According to HSE06, tetragonal Pt6RhRu (space group P4/mmm) has a density of states within about 0.4 eV of the Fermi energy of 1.052 states/eV per atom. According to PET-OMAD-S (machine-learned potential), tetragonal Cd4SSe2Te (space group I-42m) has a lowest Γ-point phonon frequency excluding acoustic modes (imaginary reported as negative) of 38.25 1/cm. According to optB88-vdW, cubic ZrC has a density of states within about 0.4 eV of the Fermi energy of 0.156 states/eV per atom. At the PET-MAD-S 1.6 (machine-learned potential) level, a tetragonal ZnRhRuTi(110) slab (space group P4mm) (6.5-Å-thick slab) shows a surface energy γ of 2.3 J m-2.